B3LYP predicts that Pt$_7$AuO$_{15}$F (P3$_1$) has a D$_{calc}$ of 12.02 g/cc and a signed distance to the hull of all other phases (positive above) of 189 meV per atom.

vdW-DF-cx gives Rb2Na12Sr3Te10 (R-3m) a D$_{calc}$ of 3.51 g/cc.

r²SCAN predicts that SnV$_{16}$S$_{24}$ (P-1) has a D$_{calc}$ of 3.82 g/cc and an E$_{coh}$ of 4.84 eV/atom.

As measured, Na2O (Fm-3m) has a density of 2.395 g/cm³ and a cohesive energy of 3.03 eV per atom (heats of formation). r2SCAN+rVV10 predicts that sodium oxide (Na$_2$O) (Fm-3m) has a D$_{calc}$ of 2.53 g/cc, a signed distance to the hull of all other phases (positive above) of -402 meV per atom and an E$_{coh}$ of 3.11 eV/atom.

As measured, LaBO3 (high-temperature monoclinic, P21/m) has a density of 5.12 g/cm³ (X-ray density). r2SCAN+rVV10 gives lanthanum borate (LaBO$_3$) (R-3c) a D$_{calc}$ of 4.73 g/cc, a signed distance to the hull of all other phases (positive above) of 82 meV per atom and an E$_{coh}$ of 7.10 eV/atom.

r²SCAN predicts that Sn$_3$Ge(PO$_4$)$_4$ (P2$_1$) has a D$_{calc}$ of 4.21 g/cc, a signed distance to the hull of all other phases (positive above) of 8 meV per atom and an E$_{coh}$ of 5.13 eV/atom.

r2SCAN+U+rVV10 gives Ta$_2$MoO$_6$ (P-31m) a D$_{calc}$ of 8.66 g/cc and a signed distance to the hull of all other phases (positive above) of 136 meV per atom.

r2SCAN+rVV10 gives Ca$_8$(OH)$_{14}$Te·H$_2$O (Cm) a D$_{calc}$ of 2.40 g/cc, a signed distance to the hull of all other phases (positive above) of 43 meV per atom and an E$_{coh}$ of 4.44 eV/atom.

r2SCAN+rVV10 predicts that Ca$_2$GaSbO$_6$ (R-3) has a D$_{calc}$ of 5.35 g/cc, a signed distance to the hull of all other phases (positive above) of 22 meV per atom and an E$_{coh}$ of 5.27 eV/atom.

r²SCAN gives C15 NdIr$_2$ a D$_{calc}$ of 15.70 g/cc, a signed distance to the hull of all other phases (positive above) of -124 meV per atom and a N(E$_F$) of 0.40 per eV per atom.

Experiment gives BaMg2Bi2 (P-3m1) a density of 5.95 g/cm³ (Al2CaSi2 type, X-ray density). r2SCAN+rVV10 gives BaMg$_2$Bi$_2$ (P-3m1) a D$_{calc}$ of 5.93 g/cc, a signed distance to the hull of all other phases (positive above) of -99 meV per atom and an E$_{coh}$ of 2.98 eV/atom.

r²SCAN predicts that barium yttrium oxide (BaY$_2$O$_4$) (P2/m) has a D$_{calc}$ of 4.92 g/cc, a signed distance to the hull of all other phases (positive above) of 145 meV per atom and an E$_{coh}$ of 6.53 eV/atom.

r²SCAN predicts that ScAg$_3$ (I4/mmm) has a D$_{calc}$ of 8.46 g/cc, a signed distance to the hull of all other phases (positive above) of 40 meV per atom, an E$_{coh}$ of 3.35 eV/atom and a N(E$_F$) of 0.41 per eV per atom.

r²SCAN gives LiCr$_4$N$_5$ (R-3m) a D$_{calc}$ of 5.33 g/cc, a signed distance to the hull of all other phases (positive above) of 73 meV per atom, an E$_{coh}$ of 4.68 eV/atom and a N(E$_F$) of 0.54 per eV per atom.

r²SCAN gives TiSi$_2$P$_2$SeS (Pnma) a D$_{calc}$ of 3.00 g/cc, a signed distance to the hull of all other phases (positive above) of 12 meV per atom, an E$_{coh}$ of 4.45 eV/atom and a N(E$_F$) of 0.03 per eV per atom.

r2SCAN+rVV10 gives CaAu$_3$Ga$_4$ (P4/mmm) a D$_{calc}$ of 9.63 g/cc, a signed distance to the hull of all other phases (positive above) of 11 meV per atom, an E$_{coh}$ of 3.66 eV/atom and a N(E$_F$) of 0.33 per eV per atom.

r2SCAN+rVV10 predicts that PbBi2CdMn4Al2O16 (Pm) has a D$_{calc}$ of 6.78 g/cc, a signed distance to the hull of all other phases (positive above) of 31 meV per atom and an E$_{coh}$ of 5.01 eV/atom.

r²SCAN gives Sr$_{23}$ZnZr$_4$O$_{32}$ (Cm) a D$_{calc}$ of 4.73 g/cc, a signed distance to the hull of all other phases (positive above) of 41 meV per atom and an E$_{coh}$ of 5.70 eV/atom.

r²SCAN predicts that KNbO$_2$ (R-3m) has a D$_{calc}$ of 5.28 g/cc, a signed distance to the hull of all other phases (positive above) of 252 meV per atom, an E$_{coh}$ of 5.34 eV/atom and a N(E$_F$) of 0.46 per eV per atom.

r²SCAN gives Ca$_3$Sc$_8$ThO$_{16}$ (Pm) a D$_{calc}$ of 4.80 g/cc, a signed distance to the hull of all other phases (positive above) of 61 meV per atom, an E$_{coh}$ of 6.82 eV/atom and a N(E$_F$) of 0.14 per eV per atom.

r²SCAN predicts that Ba$_3$ZnO$_4$ (Cmm2) has a D$_{calc}$ of 6.02 g/cc and an E$_{coh}$ of 4.80 eV/atom.

r²SCAN predicts that Lu$_6$Y$_6$Ni$_2$CuGa$_3$Ge$_6$ (Pm) has a D$_{calc}$ of 7.59 g/cc, a signed distance to the hull of all other phases (positive above) of 73 meV per atom, an E$_{coh}$ of 4.75 eV/atom and a N(E$_F$) of 0.47 per eV per atom.

r2SCAN+rVV10 gives Ga$_2$Al$_4$O$_8$(O$_2$) (Pnnm) a D$_{calc}$ of 3.54 g/cc, a signed distance to the hull of all other phases (positive above) of 136 meV per atom and an E$_{coh}$ of 5.74 eV/atom.

r2SCAN+rVV10 gives Rb$_3$Mg$_2$Cl$_7$ (I4/mmm) a D$_{calc}$ of 2.87 g/cc, a signed distance to the hull of all other phases (positive above) of -1 meV per atom and an E$_{coh}$ of 3.59 eV/atom.

r²SCAN gives Ti$_2$Pt$_2$C (P-3m1) a D$_{calc}$ of 12.25 g/cc, a signed distance to the hull of all other phases (positive above) of 155 meV per atom, an E$_{coh}$ of 6.50 eV/atom and a N(E$_F$) of 0.57 per eV per atom.

r²SCAN predicts that NiV$_3$O$_6$ (R3) has a D$_{calc}$ of 5.25 g/cc, a signed distance to the hull of all other phases (positive above) of 21 meV per atom, an E$_{coh}$ of 5.94 eV/atom and a N(E$_F$) of 0.50 per eV per atom.

r2SCAN+D4 gives LiB$_{20}$N$_{20}$ (P-1) a D$_{calc}$ of 2.35 g/cc, a signed distance to the hull of all other phases (positive above) of 44 meV per atom and a N(E$_F$) of 0.03 per eV per atom.

r²SCAN gives SrCoN (P42/mmc) a D$_{calc}$ of 5.26 g/cc, a signed distance to the hull of all other phases (positive above) of 10 meV per atom, an E$_{coh}$ of 4.35 eV/atom and a N(E$_F$) of 0.06 per eV per atom.

r2SCAN+rVV10 gives CsHf$_{12}$In$_3$Bi$_3$ (P-3m1) a D$_{calc}$ of 11.43 g/cc, a signed distance to the hull of all other phases (positive above) of 4 meV per atom, an E$_{coh}$ of 5.34 eV/atom and a N(E$_F$) of 0.67 per eV per atom.

Measurements on LaFeO3 (Pnma) find a density of 6.656 g/cm³ (orthorhombic perovskite, Pbnm setting, X-ray density). r2SCAN+U gives lanthanum ferrite perovskite (Pnma) a D$_{calc}$ of 6.60 g/cc and a signed distance to the hull of all other phases (positive above) of -80 meV per atom.

r²SCAN predicts that Ti$_3$Zn$_3$C (Fd-3m) has a D$_{calc}$ of 6.15 g/cc, a signed distance to the hull of all other phases (positive above) of -11 meV per atom, an E$_{coh}$ of 4.25 eV/atom and a N(E$_F$) of 0.52 per eV per atom.

r²SCAN predicts that Sr$_6$GeSiN$_6$ (R-3) (spin-restricted) has a D$_{calc}$ of 4.55 g/cc and an E$_{coh}$ of 4.35 eV/atom.